First-principles data

| formula | functional | remark | upper limit to log10 of the reaction efficiency k/k$_{coll}$ at 100 °C (high-pressure limit) | upper limit to log10 of the reaction efficiency k/k$_{coll}$ at 200 °C (high-pressure limit) | upper limit to log10 of the reaction efficiency k/k$_{coll}$ at 300 °C (high-pressure limit) | upper limit to log10 of the reaction efficiency k/k$_{coll}$ at 400 °C (high-pressure limit) |
|---|---|---|---|---|---|---|
| gas-phase proton-transfer reaction CoCl$_2$ + H$_2$O$_2$ → Co(OOH)Cl + HCl | collision-limit rate theory on ωB97M-V//ωB97X-D3(BJ) | this method missed its lab check on rates; no saddle was found, and the real rate may be far lower | -6.6 | -5.1 | -4.1 | -3.4 |